{"formula": "amorphous InGaZnO4 (cooled at 270 K/ps)", "case": "O atom (neighbours Zn at 1.92 Å (which has 3 O), Zn at 1.95 Å (4 O), Zn at 2.05 Å (5 O), In at 2.16 Å (6 O); 2.74 Å from the defect) at interstitial H (charge -1; as H on metal; nearest metals Zn at 1.7 Å, In at 1.8 Å, Ga at 2.5 Å, Zn at 3.3 Å and Zn at 3.3 Å)", "xc": "r²SCAN", "remark": "not checked against measurements; a learned potential made the glass; usually not the lowest form at this charge; without the cell's charged background, about 0.2 eV higher per unit of positive charge; with the core hole its sign may differ", "initial-state O 1s binding-energy shift (relative to its element's mean in the defect-free film) [eV]": -0.16, "initial-state O 1s binding-energy shift (relative to the same atom without the defect) [eV]": 0.32}